First-principles data

formula; symmetry; theory; remark; magnetic moment per atom [Bohr magnetons per atom]
RaMo6O12; P1; HSE06; -; 0.00
Mg5TeSe3S; R3m; r2SCAN+rVV10; -; 0.00
La2Tm3Ru2; C2/c; PBEsol; 4f moments left out; 0.00
Ga2AlAs3; Pmn2_1; r2SCAN+rVV10; -; 0.00
MgMo2O7; C2/c; r2SCAN; -; 0.00
LiAgGaAlS4; I-4; HSE06; -; 0.00
TiGeSi; Cmcm; r2SCAN; -; 0.00
GaAlIr2Te8; P2; r2SCAN+D4; -; 0.00
Ti3W10C13; R-3m; r2SCAN; -; 0.00
Zr2Zn3; I4/mmm; r2SCAN; -; 0.00
Hf5Ta3W4C12; C2/m; r2SCAN; -; 0.00
CsAl2SbTe2; P-4m2; optB86b-vdW; -; 0.00
Sr6Zn3Ga2Sn2Se16; I2_13; r2SCAN+rVV10; -; 0.00
KAg3O4; Pm-3n; r2SCAN; -; 0.00
CsZnAlTe3; P222_1; HSE06+D3; -; 0.00
TlLa3O6; R-3; r2SCAN; -; 0.00
HfNbB2; Cmcm; r2SCAN; -; 0.00
TlCd2O2(BO3); C2/m; r2SCAN; -; 0.00
SrThRh2; Pmmn; r2SCAN; -; 0.00
Si2O(BO3)2; P321; r2SCAN; -; 0.00
Zr3Cu2P4; R-3m; r2SCAN; -; 0.00
BaYb4Te5; R-3m; r2SCAN+rVV10; -; 0.00
Ti2Au2C; P-3m1; r2SCAN; -; 0.00
FeGe2; I4/mcm; r2SCAN; -; 0.00